PET-OMat-S (machine-learned potential) predicts that Nb₄C₃N₂ (C2/m) (remark: doubtful: the cell and its end members may not have kept one structure) has an energy of mixing ΔE_mix (reference states: Nb₄N₅ and Nb₄C₅, both in space group I4/m) of -2.412 meV atom⁻¹.